First-principles data

We ran DFT (LDA) on an Ag-on-Ni substitution (Ag_Ni) (site 3 of 4) in CuNi2Co4 (P3m1) (25% Ag) and found that its density of states within about 0.4 eV of the Fermi level is 1.082 states/eV per atom, its spin polarisation near the Fermi level is -46.77 %, its net spin moment of the cell is 13.92 μB and its largest spin moment on one atom is 1.591 μB.
When a Fe-on-As substitution (Fe_As) in Cu3AsS4 (P-43m) (1 in 4) is calculated with DFT-r2SCAN, the density of states within about 0.4 eV of the Fermi level is 0.438 states/eV per atom, the spin polarisation near the Fermi level is 10.87 %, the net spin moment of the cell is 3.351 μB and the largest spin moment on one atom is 3.430 μB.
When Fe substituting for Co (8-fold site) in Co3Cu2Al8 (Cmmm) (1 in 6) is calculated with DFT-r2SCAN, the density of states within about 0.4 eV of the Fermi level is 0.397 states/eV per atom.
We ran MVS on AuNiBi (F-43m) and found that its density of states within about 0.4 eV of the Fermi level is 0.527 states/eV per atom.
We ran rVV10 on SnTe2 (P63mc) (remark: doubtful: it relaxed to a cell whose proportions differ from the given one's by over 8%) and found that its density of states within about 0.4 eV of the Fermi level is 0.669 states/eV per atom.
When Ta4GaGeC2 (P-6m2) is calculated with DFT-HSE06, the density of states within about 0.4 eV of the Fermi level is 0.307 states/eV per atom.
When PdRhIrFe (P4mm) is calculated with DFT (LDA), the density of states within about 0.4 eV of the Fermi level is 1.249 states/eV per atom and the largest spin moment on one atom is 2.594 μB.
When a Cl-on-Se substitution (Cl_Se) in Bi2Sc2K2Se (I4/mmm) (1 in 5) is calculated with r2SCAN+D3(BJ), the density of states within about 0.4 eV of the Fermi level is 0.238 states/eV per atom.
We ran DFT-PBEsol on a Mn-on-vanadium substitution (Mn_V) in FeVTi2 (P4/mmm) (1 in 8) and found that its density of states within about 0.4 eV of the Fermi level is 0.988 states/eV per atom.
We ran DFT (LDA) on NiIr2Ti3Si3 (P-62m) and found that its density of states within about 0.4 eV of the Fermi level is 0.670 states/eV per atom.
We ran DFT-PBEsol on Ag substituting for Au (next to 6 Al and 4 Au) in Au3Al2 (Pnma) (1 in 24) and found that its density of states within about 0.4 eV of the Fermi level is 0.228 states/eV per atom.
When a Bi-on-Mn substitution (Bi_Mn) (12-fold site) in tetramanganese nitride (Pm-3m) (3.12% Bi) is calculated with DFT-PBEsol (remark: doubtful), the density of states within about 0.4 eV of the Fermi level is 0.947 states/eV per atom.
When Zn2Ag2Ba (I4/mmm) is calculated with DFT-r2SCAN, the density of states within about 0.4 eV of the Fermi level is 0.467 states/eV per atom.
We ran DFT-PBEsol on a Zr-on-Hf substitution (Zr_Hf) (site 1 of 2) in MoHf4C5 (R-3m) (1 in 16) (remark: doubtful: the cells may differ in a second way, such as a distortion that only some of them made, so their differences needn't come from the stated change) and found that its density of states within about 0.4 eV of the Fermi level is 0.235 states/eV per atom.
When ordered LaGa0.5Al3.5 (P4mm) is calculated with DFT-r2SCAN, the density of states within about 0.4 eV of the Fermi level is 0.428 states/eV per atom.
We ran DFT-PBEsol on Ag7Cu2 (P-31m) and found that its density of states within about 0.4 eV of the Fermi level is 0.257 states/eV per atom, its shear modulus (Hill average) is 33.85 GPa, its Young's modulus (Hill average) is 93.23 GPa, its elastic constant C11 is 185.6 GPa, its elastic constant C12 is 103.0 GPa and its elastic constant C13 is 89.69 GPa.
We ran DFT-r2SCAN on InAl17Cu9Ag9 (R3m) and found that its density of states within about 0.4 eV of the Fermi level is 0.280 states/eV per atom.
When Sn2TiS2Te2Se2 (C2/m) is calculated with DFT (LDA), the density of states within about 0.4 eV of the Fermi level is 0.365 states/eV per atom.
When Ba3SrPt8Ge2Sb6 (Fmm2) is calculated with DFT-PBEsol, the density of states within about 0.4 eV of the Fermi level is 0.490 states/eV per atom.
When a Pt-on-Ru substitution (Pt_Ru) in Al3Ru4Ti (I4/mmm) (1 in 16) is calculated with optB88-vdW, the density of states within about 0.4 eV of the Fermi level is 0.616 states/eV per atom.
When V3C (Pnma) is calculated with HISS, the density of states within about 0.4 eV of the Fermi level is 0.504 states/eV per atom.
We ran r2SCAN+D3(BJ)-ATM on ZrPd6Ga (P4/mmm) and found that its density of states within about 0.4 eV of the Fermi level is 0.386 states/eV per atom.
When a Hf-on-vanadium substitution (Hf_V) in WV6Si (Pm-3) (1 in 24) is calculated with DFT-PBEsol, the density of states within about 0.4 eV of the Fermi level is 0.968 states/eV per atom.
When a Gd-on-Nb substitution (Gd_Nb) in L12 Ru3Nb (1 in 8) is calculated with DFT-PBEsol, the density of states within about 0.4 eV of the Fermi level is 1.144 states/eV per atom, the spin polarisation near the Fermi level is 0.95 %, the net spin moment of the cell is 6.891 μB and the largest spin moment on one atom is 6.919 μB.
When a Te-on-Se substitution (Te_Se) in CuY4SeS2 (P2/m) (1 in 4) is calculated with HISS, the density of states within about 0.4 eV of the Fermi level is 0.425 states/eV per atom.
We ran HSE03 on a Pt-on-Rh substitution (Pt_Rh) (next to 6 Lu and 3 Sn) in SnRhLu (P31m) (1 in 9) and found that its density of states within about 0.4 eV of the Fermi level is 0.418 states/eV per atom.
When Sc7Y7Te2Se12 (R3) (far pair) is calculated with optB88-vdW, the density of states within about 0.4 eV of the Fermi level is 0.600 states/eV per atom.
When a Cu-on-Fe substitution (Cu_Fe) in FeW2B2 (P4/mbm) (1 in 6) is calculated with DFT-r2SCAN, the density of states within about 0.4 eV of the Fermi level is 0.414 states/eV per atom, the spin polarisation near the Fermi level is -3.19 %, the net spin moment of the cell is 10.91 μB and the largest spin moment on one atom is 2.137 μB.
When a Zr-on-Ti substitution (Zr_Ti) in PdTaTiHf (P4mm) (1 in 8) is calculated with DFT-r2SCAN, the density of states within about 0.4 eV of the Fermi level is 0.864 states/eV per atom.
When MoVSi2Ge2 (Aem2) is calculated with DFT-r2SCAN, the density of states within about 0.4 eV of the Fermi level is 0.323 states/eV per atom, the shear modulus (Hill average) is 147.3 GPa, the Young's modulus (Hill average) is 346.8 GPa, the energy of mixing from VMoGe4 and VMoSi4 in the Cmme structure is 31.39 meV/atom, the Poisson's ratio (Hill average) is 0.177 and the longitudinal speed of sound in a polycrystal is 7.349 km/s.
We ran DFT-HSE06 on a neutral Zr vacancy in Zr2PtPdAl2 (P-6m2) (36-atom cell) and found that its density of states within about 0.4 eV of the Fermi level is 0.510 states/eV per atom.
We ran rev-vdW-DF2 on Al3Pd2Hf3 (P-62m) and found that its density of states within about 0.4 eV of the Fermi level is 0.577 states/eV per atom.